{"formula": "tetragonal In₂Ga₃AlSb₆ (indium gallium aluminum antimonide)", "sg": "No. 115", "case": "Tl dopant on an In site, 12.5% Tl", "xc": "hybrid DFT (HSE06)", "average distance from the dopant site to its 4 nearest neighbors [Å]": 2.835}
{"formula": "cubic Sc-Ru-Bi compound ScRu₂Bi", "sg": "No. 225", "xc": "mBEEF", "density of states within about 0.2 eV of the Fermi energy [states/eV per atom]": 0.079}
{"formula": "orthorhombic K₂Ag₂TiS₄ (potassium silver titanium sulfide)", "sg": "No. 21", "case": "neutral O at an interstitial site, 36-atom cell, from the pure elements", "xc": "SevenNet-0 (machine-learned potential)", "energy of formation [eV]": -0.78}
{"formula": "tetragonal Hf₃ZrC₄ (hafnium zirconium carbide)", "sg": "No. 123", "xc": "HISS", "computed bandgap energy [eV]": 0.00}
{"formula": "Rh2Co", "sg": "P-3m1", "case": "(10-10) surface, 4.6 Å film", "xc": "hybrid DFT (HSE06)", "vacuum work function [eV]": 4.51}
{"formula": "NbPtAu", "sg": "Cmcm", "xc": "mBEEF", "density of states within about 0.2 eV of the Fermi energy [states/eV per atom]": 0.562}
{"formula": "orthorhombic Pt₆Ni₅Si (platinum nickel silicide)", "sg": "No. 65", "case": "(010) surface plane, 5.8 Å film", "xc": "r2SCAN+rVV10", "surface energy γ [J m⁻²]": 2.62}
{"formula": "trigonal Ta₂W₂SSe₇", "sg": "No. 156", "case": "neutral vacancy on the Ta sublattice (site 2 of 2), 48-atom cell, from the pure elements", "xc": "vdW-DF3-opt2", "remark": "doubtful: it includes the strain energy of another functional's geometry", "energy of formation [eV]": 3.67}
{"formula": "tetragonal Zr-Ru-Pd compound Zr₄RuPd", "sg": "No. 123", "case": "neutral vacancy on the Ru sublattice, 24-atom cell", "xc": "GAM", "density of states within about 0.4 eV of the Fermi energy [states/eV per atom]": 0.903}
{"formula": "La4SnSe3", "sg": "I4/mmm", "case": "(100) surface, 12.3 Å film", "xc": "DFT (r2SCAN)", "surface energy γ [J m⁻²]": 0.55}
{"formula": "ZrSb", "sg": "Cmcm", "xc": "r2SCAN+SOC", "density of states within about 0.4 eV of the Fermi energy [states/eV per atom]": 0.573}
{"formula": "triclinic In₅Ga₃As₄Sb₄", "sg": "No. 1", "case": "neutral vacancy on the Sb sublattice (site 4 of 4), 32-atom cell", "xc": "LAK", "computed occupied-unoccupied gap [eV]": 0.000}